Simulation summary

PBEsol gives Ta3VO10 in Pm (+1.6% biaxial strain in the (001) plane) an a of 3.941 Å, a length of lattice vector b of 3.851 Å, a c-axis length of 12.55 Å, a crystallographic density Dx of 6.573 g/cm³, an average distance from each atom to its closest neighbor of 1.849 Å and a shortest bond length from Ta to its first coordination sphere of 1.841 Å.

GLLB-SC predicts that wurtzite AlSb in P6₃mc ((112̄0) in-plane biaxial strain of +0.5%) has an electron band mass of 0.17 m_e. Experiment gives unstrained AlSb (F-43m) an electron mass of 0.39 m_e (300 K).

r²SCAN gives CdBiS₂Br in C2/m a heat of formation of -0.75 eV atom⁻¹.

CHGNet 0.3.0 (machine-learned potential) gives Li₂HfWO₆ in C2 (remark: without LO-TO splitting) an ω_max(Γ) of 743 1/cm.

PBE gives Zr₆Ir₇Ni₈Al₈ in Fm3̄m a heat of formation of -0.63 eV atom⁻¹.

PBEsol predicts that ordered Na₀.₅Li₀.₅CrF₄ in Immm has a heat of formation of -2.69 eV atom⁻¹.

PBE predicts that Cs2In2Br3F3 in R3m (+3.6% biaxial strain in the (0001) plane, other dimensions held) has a theoretical direct band gap of 3.033 eV.

PBE0 predicts that ScBiAl₂O₆ in R3 (uniaxial strain ∥ [0001]: +0.8%) (remark: doubtful: the step to a band edge, which was taken from another method's bands, may not hold here) has a theoretical band-gap energy of 5.01 eV.

r2SCAN+rVV10 predicts that WSeTe in P63mc has a volume of 23.1 Å3/atom.

r²SCAN predicts that Cd₅ZnS₃Se₃ in P3m1 has a K0 of 58 GPa.

GW (G0W0 from PBEsol) gives SrCaPI in Pmm2 (at p = 3 GPa) a theoretical band-gap energy of 1.84 eV.

MEAM (force field) gives Mn₂Ni in I4/mmm (remark: not the ground state) a volume of 12.0 Å3/atom.

PBE predicts that MoFeCo2P2 in P-62m (+2% uniaxial strain along [0001]) has a DOS near EF (about ±0.4 eV) of 0.750 states/eV per atom, a spin polarization near the Fermi level of -17.54 %, a largest on-site spin moment of 1.835 μ_B, a strain energy of 3.795 meV per atom and a uniaxial stress (tension positive) of 5.161 GPa.

PBE predicts that PbHfO₃ in Pnma has a heat of formation of -2.58 eV atom⁻¹.

PBE+D3(BJ) predicts that Mo4S5SeTe2 in P3m1 (at 1 GPa) has a volume of 18.7 Å3/atom.

PBEsol gives MgLaScO4 in I4mm an electron band mass of 0.63 m_e.